DFT results

Crystal, Symmetry, System, Theory, Remark, Result
gas-phase reaction of Ru(dmbd)(CO)2 with H2S yielding RuH(dmbd)(SH)(CO)2 via oxidative addition, -, "dmbd: 2,3-dimethylbutadiene", ωB97X-D3(BJ), "a species has a lower, rearranged form; the path may end in a higher isomer of the product", Hirshfeld charge on the Ru in the product 0.30 e
Sc in place of one Ru atom 2.2 Å below the Ru/Si-terminated CsCl-type RuSi(110) surface, -, -, r²SCAN+rVV10 on rescaled rev-vdW-DF2 geometries, the same calculation in rev-vdW-DF2 missed its lab check on pure metals, "substitution energy (Sc taken from solid Sc, Ru returned to solid Ru) 0.90 eV; segregation energy (from the like site 4.2 Å deep, negative if this site is favored) -0.77 eV"
amorphous SiO2 with a surface fluorine concentration of 4.1 at./nm², -, "band of the Si-F stretch of F bonded to Si (4 modes per cell), cell area 1.5 nm²", rev-vdW-DF2, "not checked against measurements; one small patch, and a learned potential made the glass", "infrared intensity (per cell, field normal to the surface) 160 km/mol"
N3-coordinated Ge that takes the place of an Al dangling-bond atom near the interface of Si3N4 deposited on polar-face Al0.25Ga0.75N, -, "interface 1: metal-face Al0.25Ga0.75N(0001)/Si3N4, 0.7 Å into Al0.25Ga0.75N", HSE06, one site in one model; the defect moves or rebonds away from this site; this method missed its lab check, transition level above valence band of Al0.25Ga0.75N (+2/+1) 1.31 eV
amorphous In-Zn-O with In:Zn = 1:3, -, "O atom (bonded to 5 Zn; to 4 Zn without the defect; 3.86 Å from the defect) at an O vacancy (charge +2; the missing O was bonded to 1 In and 3 Zn; nearest metals Zn at 2.1 Å, Zn at 2.1 Å, In at 2.5 Å, Zn at 2.8 Å and In at 3.3 Å)", r²SCAN, "not checked against measurements; a learned potential made the glass; without the cell's charged background, about 0.2 eV higher per unit of positive charge; with the core hole its sign may differ", initial-state O 1s binding-energy shift (relative to its element's mean in the defect-free film) 0.10 eV; initial-state O 1s binding-energy shift (relative to the same atom without the defect) 0.02 eV
HfO2, Pca21, "Mg on Hf's site next to Ti on Hf's site, charge -1, spin 1/2, about C1 symmetry, nucleus: O with 3 Hf at 2.03 to 2.22 Å, 2.58 Å from the atom with the most spin", PBEsol on HSE06 geometries, this charge is never the stable one; the electron may be partly the host's own, isotropic ¹⁷O hyperfine coupling a -9.53 MHz; axial ¹⁷O hyperfine coupling b (A∥ = a + 2b) -17.6 MHz; quadrupole coupling eQVzz/h of ¹⁷O 1.90 MHz; net spin on the atom (in its Voronoi cell) 0.112 electrons
reaction SiH3CH3* → CH3* + SiH3* on Si-terminated CoSi2(111) precovered with 2.7 Me-amd per nm², -, "1.49 nm² cell, Me-amd: N,N'-dimethylacetamidinate", r²SCAN+rVV10//rev-vdW-DF2, "the same calculation in rev-vdW-DF2 missed its lab check on clean surfaces' barriers; the layer rearranges into a lower form than its reference; the layer has a lower arrangement that the search missed; counts from the reactant's rearranged layer; the top may be too high, as its layer is in a higher form than the reactant's; the barrier may be too low, as DFT didn't follow the whole path", activation barrier from the adsorbed reactant 2.13 eV
cubic metallic silver, "Fm-3m, No. 225", "carbon interstitial migration, at the highest-energy saddle point for 3D diffusion, C coordinated by 4 Ag", r²SCAN, -, shortest C-Ag distance 2.01 Å; distance of C from the nearest ideal Ag site 1.48 Å; length of C's hop 2.90 Å
"V_O–H complex near the a-SiO2/a-InGaZnO4 interface, model 2", -, "depth in a-InGaZnO4 = 3.2 Å, relative to interface 1", HSE06, one site in one model; the defect moves or rebonds away from this site; an unsure charge correction; a lower structure may be missing; the passivant doesn't stay bonded at the defect; includes a wider rearrangement of the stack; not checked against measurements, binding energy (positive if bound) relative to a free H atom (charge +2 before and after) 1.17 eV; binding energy (positive if bound) relative to a free H atom (Fermi level at the VBM of amorphous InGaZnO4) 5.18 eV; binding energy (positive if bound) relative to a free H atom (Fermi level at mid-gap of amorphous InGaZnO4) 3.87 eV; binding energy (positive if bound) relative to a free H atom (Fermi level at the CBM of amorphous InGaZnO4) 2.56 eV
formation of Al* and F* from AlF* on a Ni2Al3(10-11) slab with Al termination, -, -, optB88-vdW//rev-vdW-DF2, this method puts whole depositions too far uphill, reaction energy (each species adsorbed separately) -0.23 eV
atomic Ni adsorbed on Ni/Si-terminated NiSi(111) precovered with 10.4 O per nm², -, surface cell area 1.16 nm², rev-vdW-DF2, the surface itself rearranges; the layer rearranges into a lower form than its reference; an adsorbed atom has sunk below the surface; the layer has a lower arrangement that the search missed; the search may have missed a lower arrangement of the layer; may include a further rebuilding of the surface, net Bader charge on the adsorbate -0.33 e; work function change on adsorption 0.01 eV; highest harmonic wavenumber of the adsorbate 232 cm-1
amorphous Ga-Zn-O with Ga:Zn = 1:1, -, "O atom (bonded to 3 Ga; 3.05 Å from the defect) at an O vacancy holding one H (charge +1; as H on metal; the missing O was bonded to 3 Ga; nearest metals Ga at 1.9 Å, Ga at 2.4 Å, Ga at 2.8 Å, Zn at 2.9 Å and Zn at 3.4 Å)", HSE06 on r²SCAN geometries, such values missed their lab check; a learned potential made the glass, quadrupole coupling C_Q of ¹⁷O 5.40 MHz
monoclinic zirconium(IV) oxide, "P2_1/c, No. 14", "interstitial hydrogen atom complexed with tantalum on the zirconium site, charge -1, spin 1/2, about C1 symmetry, nucleus: O with 3 Zr at 2.14 to 2.23 Å and 1 Ta at 2.23 Å, 2.23 Å from the atom with the most spin", HSE06, -, isotropic ¹⁷O hyperfine coupling a 0.27 MHz; axial ¹⁷O hyperfine coupling b (A∥ = a + 2b) -3.33 MHz; quadrupole coupling eQVzz/h of ¹⁷O -1.24 MHz; field-gradient asymmetry η 0.25; net spin on the atom (in its Voronoi cell) 0.033 electrons; net p spin on the atom (in its PAW sphere) 0.005 electrons
C on Si's site near the interface of nitrided SiO2 on the polar faces of 4H-SiC, -, "0.9 Å into the amorphous SiO2 from interface 2, the C face, (000-1), of 4H-SiC against nitrided SiO2, at a site bonded to 1 C + 3 O, Fermi level at the VBM of 4H-SiC, against graphite and Si", r²SCAN, one site in one model; includes a wider rearrangement of the stack; not converged with the cell's size; not checked against measurements, formation energy (charge +2) 6.55 eV
beta-gallium sesquioxide, -, "native gallium interstitial complexed with nitrogen on the oxygen site, charge +1, spin 1/2, on the O site with 3 Ga at a mean 1.87 Å, about Cs symmetry, nucleus: Ga with 3 O at 1.85 to 1.95 Å, 1 N at 1.96 Å and 1 Ga at 2.52 Å, part of the defect and with the most spin", PBEsol on HSE06 geometries, this charge is never the stable one; the isotropic part lacks core polarization, isotropic ⁶⁹Ga hyperfine coupling a 1438 MHz; axial ⁶⁹Ga hyperfine coupling b (A∥ = a + 2b) 44.8 MHz
ZrSSe (S-Zr-Se from the bottom) on SnSe2 bilayer midway between AbC AcB and AbC BaC stacking, -, "bottom-up stacking notation, uppercase anions, strained into a commensurate 1×1 cell", r²SCAN+rVV10, not checked against measurements, energy relative to AbC AcB stacking 7.86 meV per unit cell; interlayer spacing between the facing atomic planes 3.217 Å; electrostatic potential step (vacuum above minus below) -120.4 mV
AlF2(ads) → AlF(ads) + F(ads) on Al-terminated NiAl(100), -, -, r²SCAN+rVV10//rev-vdW-DF2, the same calculation in rev-vdW-DF2 missed its lab check, activation barrier from the adsorbed reactant 0.56 eV
a 4-atom Nb cluster on bare GaN(10-10), -, lowest heaped or upright form, r²SCAN+rVV10, -, shortest Nb-Nb distance within the cluster 2.32 Å; shortest distance to a surface N atom 2.07 Å; net Bader charge on the cluster 1.44 e; net Hirshfeld spin moment on the cluster 0.2 μB; adhesion energy against the free cluster frozen in this shape (positive if bound) 8.10 eV
one Sr atom on a free-standing trigonal-prismatic (1H) MoS2 monolayer with two adjacent S top-bottom pairs missing, -, -, rev-vdW-DF2 on r²SCAN+rVV10 geometries, not checked against measurements; assumes that the spin changes freely; a lower state that displaces an atom of the sheet isn't counted, barrier to pass through the sheet from its deepest site 4.74 eV
indium monoarsenide, -, "interstitial aluminum atom, BTE-RTA, T = 300 K, q = +3, n_def = 1e20 cm⁻³, carrier-phonon scattering not included", r²SCAN + T-matrix and Boltzmann transport, this method missed its lab check on dopants that give free carriers; the defect's scattering is probably a little low; the host's gap nearly or wholly closes in this functional, phonon frequency (below which 50% of the heat is carried) 0.83 THz; phonon mean free path (below which 50% of the heat is carried) 520 nm
diamond-cubic Ge, Fd-3m, "Bi on Ge's site next to interstitial F, at the measured lattice, charge 0, atom: F with 4 Ge at 1.94 to 2.51 Å, part of the defect", r²SCAN, -, Bader charge of F (ground state) -0.82 e
hydrogen-passivated Si0.5Ge0.5(100)-2×1 surface with a single H bonded to every dimer atom, -, "etch step (*Ge)(*Si)(*SiH)GeH + HF(g) → (*Ge)(*SiH)GeHF + *SiH (HF breaking the Ge-Si back bond), reacting Ge (pre-reaction bonds Ge–H 1.54, Ge–Si 2.40/2.46, Ge–Ge 2.44 Å), 2.40 Å bond broken, 1.22 nm² slab cell", r²SCAN+rVV10, this method missed its lab check on barriers; one random arrangement of the alloy, activation barrier (from the adsorbed state) 1.86 eV; transition-state energy (relative to the separated reactants) 1.62 eV; reverse barrier 1.38 eV; overall barrier (largest rise from any state to a later one) 1.86 eV
the reaction HCOOH* → CHOH* + O* on Mo(110) precovered with 1.7 C6H6 per nm², -, 1.75 nm² cell, harmonic transition-state theory on RPBE//rev-vdW-DF2, "the barrier may be too high, as the path starts above the reactants' lowest state", "log10 of the forward rate constant in s⁻¹ (200 °C) 9.9; log10 of the forward rate constant in s⁻¹ (300 °C) 10.6; log10 of the forward rate constant in s⁻¹ (400 °C) 11.0; log10 of the backward rate constant in s⁻¹ (300 °C, per site at unit coverages) -0.1"
Ag dissolved interstitially in amorphous silicon nitride SiN:H with 20% H, -, averaged over the lowest-energy site in each cell, HSE06 on r²SCAN geometries, not checked against measurements; the glass is a bond-switching model; the guest binds to a flaw of the glass in some cells, transition level above valence band (+1/-1) 2.95 eV